First-principles data

ωB97M-V/SMD//B3LYP-D4 with no outer waters run on aqueous [Sn(NO3)(H2O)3]⁺, roughly square pyramidal, singlet, ligand bound by 2 O; ligand, in any protonation state: nitrate finished: intrinsic atomic orbital (IAO) charge of the Sn atom = 1.25 e, intrinsic atomic orbital (IAO) charge of the NO3 ligand = -0.72 e, average H2O ligand charge (IAO) = 0.16 e, most positive IAO partial charge among the hydrogen atoms = 0.441 e
r2SCAN+rVV10 run on Gd_Hf + V_O complex at the (010)-plane 180° domain wall in Pca2₁ orthorhombic Hf0.5Zr0.5O2, with tetragonal displacements inverted across the wall and no slip of the polar layers, giving local Pbca order, alternating cation planes normal to c, defect associate of charge +1 occupying (0, 0, 0) and (0.25, -0.25, -0.25) in reduced coordinates of the nonpolar parent, 3-fold oxygen site, 53 Å² of wall per associate, wall motion taking oxygen across the cation plane (remark: not checked against measurements) finished: energy barrier for moving the defect-free domain wall over the same wall area = 0.743 eV
ωB97M-V/SMD//B3LYP-D4 run on transition state in the aqueous cleavage of the Ge-H bond of Ge(SiH3)(OH)2-H (a cluster model of SiGe) by HF, 3 further explicit waters, etchant at 1 mol/L, direct path with no adduct; at this point: Ge-F forms, Ge-H breaks and H transfer finished: Wiberg bond index (WBI) for the Ge-H bond to the departing group = 0.34, charge of the central Ge in Knizia's intrinsic atomic orbital scheme = 1.26 e, q_IAO(leaving H) = -0.23 e, Ge-F Wiberg bond order (forming bond) = 0.48
r2SCAN+rVV10 run on amorphous Si40C44H60 (SiC:H, [H] = 42 at.%), one H2 molecule, one cell's bottleneck site, center-to-nearest-atom distance 1.78 Å in the unperturbed glass, closest contact pair H/H at 1.68 Å, evaluated at the saddle point (remark: the glass is a bond-switching model) finished: net molecular charge (Bader) = -0.01 e, length of the intramolecular bond (r_intra) = 0.742 Å, maximum displacement magnitude among the glass matrix atoms = 0.35 Å, strain energy of the glass network = 0.13 eV
rev-vdW-DF2 run on BHCl2 adsorbed on Cu(111) (remark: this method missed its lab check) finished: adsorption energy (negative values indicate binding) = -0.67 eV, formation energy referenced to gas-phase HCl, BH3 and H2 = -2.46 eV
GGA-PBEsol run on Au2/Ta(110), most stable configuration found, no reaction with the surface (remark: the same calculation in r2SCAN+rVV10 missed its lab check) finished: cluster binding energy per atom vs. separated adatoms on the surface (positive = bound) = -0.02 eV, binding energy of one atom to the rest of the adsorbed cluster, relative to an isolated adatom (positive if bound) = -0.04 eV, energy per atom relative to the bulk metal = -0.83 eV, energy released per atom on forming the adsorbed cluster from free gas-phase atoms (positive if exothermic) = 4.56 eV
CCSD(T)//ωB97X-D3(BJ) run on the gas-phase ion-pair formation e⁻ + Nb(NtBu) → Nb⁻ + NtBu⁺ (rearranged) + e⁻ (remark: not checked against measurements; some of this molecule's thresholds have a large triples correction; an atom's spin-orbit lowering may be too small) finished: thermodynamic threshold (T = 0 K) = 10.83 eV
r2SCAN+rVV10 run on a vacancy of S beside a vacancy of S in the same plane in free-standing monolayer GeS (puckered) (remark: the same atoms are lower as another defect; not checked against measurements) finished: formation energy of the neutral defect relative to α-S = 3.92 eV, formation energy of the neutral defect under Ge-rich conditions = 3.27 eV, formation energy of the neutral defect under S-rich conditions = 3.92 eV